First-principles data

## Zn4CdMgS6 (P3m1), Mg_Zn[0] defect (site 3 of 4), 36-atom supercell
HSE06 results
theoretical maximum gap around the Fermi energy: 2.913 eV
theoretical HOMO-LUMO energy gap ΔEHL: 2.913 eV